DFT results

1. Mg4Ag3 (I4/mmm): PBEsol softest optical mode frequency at q = 0 (negative if unstable) 69.71 1/cm
2. Rh3Co7 (Amm2): PBEsol softest optical mode frequency at q = 0 (negative if unstable) 138.9 1/cm
3. Cu2HgGeS3Se (Cm): PBEsol softest optical mode frequency at q = 0 (negative if unstable) 39.89 1/cm
4. tetragonal Sc3Co2Pd (P4/mmm): SevenNet-0 (machine-learned potential) softest optical mode frequency at q = 0 (negative if unstable) 63.42 1/cm
5. tetragonal BaSr2In3 (P4/mmm): PET-OMat-S (machine-learned potential) (remark: doubtful: it relaxed to a cell whose proportions differ from the given one's by over 8%) softest optical mode frequency at q = 0 (negative if unstable) 42.06 1/cm
6. hexagonal Ti3ZnN (P6_3/mmc): PET-OMAD-S (machine-learned potential) softest optical mode frequency at q = 0 (negative if unstable) 94.44 1/cm
7. orthorhombic ordered In0.5Al0.5S (Ima2): PBEsol softest optical mode frequency at q = 0 (negative if unstable) 17.71 1/cm
8. InGaSTe (R3m): PET-MAD-S 1.6+D3(BJ) (machine-learned potential) softest optical mode frequency at q = 0 (negative if unstable) 46.07 1/cm
9. tetragonal BaLa4 (I4/mmm): PET-OMat-S (machine-learned potential) softest optical mode frequency at q = 0 (negative if unstable) 36.19 1/cm
10. rhombohedral Pb4CdSTe4 (R-3m): PBEsol softest optical mode frequency at q = 0 (negative if unstable) 32.01 1/cm
11. tetragonal Ga2Sn2Bi (I4/mmm): PET-OMat-S (machine-learned potential) softest optical mode frequency at q = 0 (negative if unstable) 38.86 1/cm
12. hexagonal Y4ZnC2Bi (P-6m2): PBEsol softest optical mode frequency at q = 0 (negative if unstable) 40.28 1/cm
13. tetragonal NaAg4Cl5 (I4/mmm): PET-MAD-S 1.6+D3(BJ) (machine-learned potential) softest optical mode frequency at q = 0 (negative if unstable) 10.95 1/cm
14. orthorhombic RaAg2SnSe4 (I222): PBEsol softest optical mode frequency at q = 0 (negative if unstable) 25.76 1/cm
15. cubic Mn4GeS8 (F-43m): PBEsol softest optical mode frequency at q = 0 (negative if unstable) 132.2 1/cm
16. tetragonal SrLa4Ag5 (P4/mmm): PBEsol softest optical mode frequency at q = 0 (negative if unstable) 27.80 1/cm
17. rhombohedral ordered Ca2NBr0.5I0.5 (R-3m): PBEsol softest optical mode frequency at q = 0 (negative if unstable) 57.55 1/cm
18. tetragonal Ba2La4Sb3O2 (I4/mmm): MACE-MPA-0 (machine-learned potential) softest optical mode frequency at q = 0 (negative if unstable) 38.41 1/cm
19. tetragonal Ti4NbCo5 (P4/mmm): PET-OMat-S (machine-learned potential) softest optical mode frequency at q = 0 (negative if unstable) 62.42 1/cm
20. orthorhombic Ir3Ni (Pmmm): PET-OMat-S (machine-learned potential) softest optical mode frequency at q = 0 (negative if unstable) 105.1 1/cm
21. Ba2Au6Ge3 (P-62m): PBEsol softest optical mode frequency at q = 0 (negative if unstable) 34.78 1/cm
22. tetragonal Mg4Ag5Bi (P4/mmm): PBEsol softest optical mode frequency at q = 0 (negative if unstable) 39.13 1/cm
23. hexagonal HfMo2N3 (P6_322): PET-OMat-S (machine-learned potential) softest optical mode frequency at q = 0 (negative if unstable) 126.1 1/cm
24. hexagonal Hf2ZrNbN4 (P-6m2): PBEsol softest optical mode frequency at q = 0 (negative if unstable) 89.03 1/cm